DFT results

Calculations on substitutional vanadium on the Zr site in monoclinic zirconium dioxide (charge -2, spin 3/2, about C1 symmetry, nucleus: O with 2 Zr at 1.99 to 2.08 Å and 1 V at 2.17 Å, 2.17 Å from the atom with the most spin) with HSE06 yield an isotropic ¹⁷O hyperfine coupling a of 2.87 MHz, an axial ¹⁷O hyperfine coupling b (A∥ = a + 2b) of -0.15 MHz, a quadrupole coupling eQVzz/h of ¹⁷O of -0.86 MHz, a field-gradient asymmetry η of 0.45, a net spin on the atom (in its Voronoi cell) of 0.029 electrons and a net s spin on the atom (in its PAW sphere) of -0.001 electrons.
Calculations on a regular silicon-silicon bond near the interface of SiO2 with (001) silicon (structural model 3) (1.6 Å into the Si from interface 1, total charge 0, reaction: Si-Si + NH3 → Si-NH2 + H-Si) with r²SCAN+rVV10 (remark: one path at one site in one model; not checked against measurements) yield a reaction energy (final less initial state) of 1.07 eV.
Calculations on Si(OCH3)4 + SiH3N(CH3)2 → Si(N(CH3)2)(OCH3)3 + SiH3OCH3 (ligand exchange, gas phase) with ωB97X-D3(BJ) yield a Si-O distance (reacting bond in the first reactant) of 1.63 Å, a Si-O Mayer bond order (reacting bond in the first reactant) of 1.21, a Hirshfeld charge on the Si in the first reactant of 0.55 e, a Si-N distance (reacting bond in the second reactant) of 1.72 Å, a Si-N Mayer bond order (reacting bond in the second reactant) of 1.11 and a Hirshfeld charge on the Si in the second reactant of 0.34 e.
With transition-state theory with Eckart tunneling on ωB97M-V//ωB97X-D3(BJ), we obtain for PtH(CH3)(cod)(g) + BH3(g) → PtH2(cod)(g) + BH2CH3(g) (cod: 1,5-cyclooctadiene) (remark: not checked against measurements; overstated, as the saddle lies below the reactants) a log10 of the rate constant in cm³ molecule⁻¹ s⁻¹ (100 °C, high-pressure limit) of -11.8, a log10 of the rate constant in cm³ molecule⁻¹ s⁻¹ (200 °C, high-pressure limit) of -12.3, a log10 of the rate constant in cm³ molecule⁻¹ s⁻¹ (300 °C, high-pressure limit) of -12.5 and a log10 of the rate constant in cm³ molecule⁻¹ s⁻¹ (400 °C, high-pressure limit) of -12.6.
Calculations on a Ga atom (bonded to 4 O at 1.81 to 1.87 Å) (the highest in coupling of 3 such) in a-Ga-Zn-O (cation ratio Ga:Zn = 5:1) (sample 5, generated by quenching, no defect introduced) with r²SCAN with semicore states (remark: such values missed their lab check; a learned potential made the glass) yield a quadrupole coupling C_Q of ⁷¹Ga of 13.7 MHz.
Calculations on Ir(CH2CH) adsorbed on Ir(100) with r²SCAN+rVV10//rev-vdW-DF2 (remark: the same calculation in rev-vdW-DF2 missed its lab check) yield a formation energy (against Ir(s), CH4(g) and H2(g)) of 2.04 eV.
With r²SCAN with semicore states, we obtain for an O atom (bonded to 1 Ga and 3 Zn at 1.87 to 2.23 Å) in amorphous Ga-Zn oxide (Ga:Zn = 1:1) (defect-free, quenched sample 3) (remark: such values missed their lab check; a learned potential made the glass) a quadrupole coupling C_Q of ¹⁷O of -2.47 MHz.
With rev-vdW-DF2//r²SCAN+rVV10, we obtain for the removal of one surface atom as H2S(g) on single-layer MoS2 with 8.6 adsorbed H atoms per nm² (1.40 nm² slab cell) (remark: not checked against measurements; a rebuilt layer, which a real surface needn't reach; an upper bound; its electronic state is in doubt) a removal energy (at the easiest site found, with any ligands taken from the surface) of -0.56 eV.